K2GeI2Cl2 [I4/mmm]
functional: r²SCAN+rVV10
field gradient Vzz (K): 0.108 ×10²¹ V/m²
field gradient's asymmetry (K): 0.00
quadrupole coupling size (K): 0.157 MHz
highest NQR line (K): 0.078 MHz
field gradient Vzz (Ge): -4.16 ×10²¹ V/m²
field gradient's asymmetry (Ge): 0.00

KCuVBr5 [C2/c]
functional: r²SCAN+U+rVV10
site moments (Cu): -0.14 μB
site moments (V): 2.01 μB

SnTaFe₂ [No. 225]
functional: r²SCAN
formation energy: -0.01 eV/atom

Cu2MnSnSeS3 [Cm]
functional: r²SCAN
distance to the next valence band of its spin: 0.01 eV

PuCe₂O₄Se [No. 123]
functional: r²SCAN+U
largest spin moment within a sphere: 3.84 μB

Pt₂IrSb₆ [No. 162]
functional: r²SCAN
absorption of a small sphere in water (400 to 700 nm): 7.7 μm²/μm³
absorption of a small sphere in water (700 to 1350 nm): 2.8 μm²/μm³

PtRh₂Mn [No. 119]
functional: r²SCAN
states at the Fermi level: 0.78 per eV per atom

GeO2 [C2/m]
functional: r²SCAN shifted to the HSE06 gap
onset of direct absorption at 1 per μm: 4.91 eV
calculated onset above band gap: 0.64 eV
onset of direct absorption at 10 per μm: 6.16 eV
direct absorption at 589 nm: 0.00 per μm
efficiency of an ideal solar cell 0.5 μm thick by direct absorption: 0.0 %

V6BP2 [P-62m]
functional: r²SCAN
plasma frequency: 2.13 eV
rms Fermi velocity: 1.90 ×10⁵ m/s
resistivity times mean free path: 22.9 ×10⁻¹⁶ Ω m²
lowest plasma frequency: 2.07 eV
highest plasma frequency: 2.23 eV
resistivity times mean free path along best axis: 20.5 ×10⁻¹⁶ Ω m²

ZnTh₂ [No. 140]
functional: r²SCAN
reflectance (450 nm): 76 %
reflectance (550 nm): 76 %
reflectance (633 nm): 77 %
reflectance (650 nm): 77 %

Mn₂NbB₄ [No. 71]
functional: r²SCAN
nearest neighbours (B–B): 1.79 Å
nearest neighbours (Mn–B): 2.16 Å
nearest neighbours (Nb–B): 2.38 Å

AlIn₃Na₄S₈ [No. 166]
functional: r²SCAN
energy above hull: 26 meV/atom
cohesive energy: 3.58 eV/atom
density: 3.69 g/cm³

GaSBr [No. 29]
functional: r²SCAN+rVV10
hole density of states mass: 4.2 m_e
effective density of valence states at 300 K: 2.2e+20 per cm³
distance to the next valence band: 0.01 eV

AuCu₆Pd [No. 187]
functional: r²SCAN
absorption of a small sphere in water (400 to 700 nm): 22 μm²/μm³
absorption of a small sphere in water (700 to 1350 nm): 3.8 μm²/μm³

Ac3Al5SnO14 [P321], 119Sn Mössbauer spectrum
functional: r²SCAN
isomer shift against CaSnO3 or SnO2 (Sn): 0.05 mm/s
quadrupole splitting (Sn): 0.30 mm/s
field gradient Vzz (Sn): -3.60 ×10²¹ V/m²
field gradient's asymmetry (Sn): 0.00

CoGa5 [I4/mcm]
functional: r²SCAN
remark: metallic, and in good metals electrons carry most of the heat
bulk over shear modulus: 2.33
longitudinal sound speed: 4.58 km/s
transverse sound speed: 2.39 km/s
mean sound speed: 2.68 km/s
Debye temperature: 319 K
minimum lattice thermal conductivity: 0.84 W/(m K)

Co₂U [No. 227]
functional: r²SCAN
states at the Fermi level per eV per atom of its element (U 6d): 0.22
states at the Fermi level per eV per atom of its element (U 5f): 1.01
states at the Fermi level per eV per atom of its element (Co 3d): 0.50

BiPt2O6 [P-31m]
functional: r²SCAN
electrons per atom (filled shells, Bi 6s): 1.7
band centre from the Fermi level (filled shells, Bi 6s): -8.94 eV
electrons per atom (filled shells, Bi 6p): 1.2
band centre from the Fermi level (filled shells, Bi 6p): -4.84 eV
electrons per atom (filled shells, Pt 5d): 7.5
band centre from the Fermi level (filled shells, Pt 5d): -4.14 eV

CaCsI₂Br [No. 123]
functional: r²SCAN shifted to the HSE06 gap + spin-orbit coupling
refractive index at 589 nm (across c): 1.86
refractive index at 589 nm (along c): 1.83

MnMgO₂ [No. 59]
functional: r²SCAN+U
electron density of states mass: 0.35 m_e
effective density of conduction states at 300 K: 5.1e+18 per cm³
distance to the next conduction band of its spin: 1.41 eV
hole mass: 2.5 m_e
hole density of states mass: 5.2 m_e
effective density of valence states at 300 K: 3e+20 per cm³

WYSr₂O₆ [No. 14]
functional: r²SCAN+U
hole mass (at 11° from the normal to the ab plane): 3.0 m_e
hole mass (along b): 4.6 m_e
hole mass (at 11° from a): 10 m_e

Co₃TaSc₂ [No. 65]
functional: r²SCAN
elastic constant (C11): 247 GPa
elastic constant (C12): 87.6 GPa
elastic constant (C13): 77.4 GPa
elastic constant (C22): 238 GPa
elastic constant (C23): 78.4 GPa
elastic constant (C33): 256 GPa

In₂ZrSc₅ [No. 55]
functional: r²SCAN
remark: metallic, and in good metals electrons carry most of the heat
bulk over shear modulus: 1.61
longitudinal sound speed: 5.11 km/s
transverse sound speed: 2.98 km/s
mean sound speed: 3.31 km/s
Debye temperature: 346 K
minimum lattice thermal conductivity: 0.76 W/(m K)

Au5InTe [P4/mmm]
functional: r²SCAN
electrons per atom (filled shells, Au 5d): 9.7
band centre from the Fermi level (filled shells, Au 5d): -4.53 eV
electrons per atom (filled shells, In 5s): 1.3
band centre from the Fermi level (filled shells, In 5s): -6.35 eV
electrons per atom (filled shells, In 5p): 2.4
band centre from the Fermi level (filled shells, In 5p): -4.43 eV